DFT (r2SCAN) run on reduced-density amorphous InGaZnO4 (ρ = 5.24 g cm⁻³), Zn atom (bonded to 4 O; 3.40 Å from the defect) (the lower in coupling of 2 such) at interstitial H (charge -1; as a hydroxyl; nearest metals Zn at 2.4 Å, Zn at 2.4 Å, Ga at 2.7 Å, In at 3.0 Å and Zn at 3.4 Å) (remark: such values missed their lab check; a learned potential made the glass; metals trap two of the electrons, and in HSE06 such forms are almost never as stable as charge +1; includes a lasting rearrangement of the glass) finished: quadrupole coupling C_Q of ⁶⁷Zn = -33.6 MHz, field-gradient asymmetry η = 0.75